DFT results

Sr₂AlAu [Amm2, No. 38] by WC -> ΔHf -0.5 eV/atom
KAgMgS₂ [P2/c, No. 13] by r²SCAN -> ΔHf -1.2 eV/atom
Cu₂NiPt [P4/mmm, No. 123] by r²SCAN -> ΔHf -0.1 eV/atom
AgBiS₂ [P-4m2, No. 115] by RPA@r2SCAN -> ΔHf -0.2 eV/atom; vs experiment: AgBiS2 (phase not stated): formation enthalpy = -118.6 kJ/mol (298 K, EMF)
ScAl₄P₅ [I-4, No. 82] by r²SCAN -> ΔHf -0.8 eV/atom
NaIn₂I₃ [Immm, No. 71] by BLYP -> ΔHf -0.9 eV/atom
BaAuAlGe2 [I4mm] by r²SCAN -> ΔHf -0.5 eV/atom
B3PAsSb [P3m1] by MS-B86bl -> ΔHf 0.0 eV/atom
MgCdSi₂Sb₂P₂ [C2, No. 5] by PBEsol -> ΔHf -0.1 eV/atom
YScF₆ [Fm-3m, No. 225] by PET-MAD-S 1.6+D3(BJ) (machine-learned potential) -> ΔHf -4.3 eV/atom
MgCu₂SiSe₃Te [Cm, No. 8] by HSE06 -> ΔHf -0.6 eV/atom
MgHfZn₂ [Fm-3m, No. 225] by r²SCAN -> ΔHf -0.1 eV/atom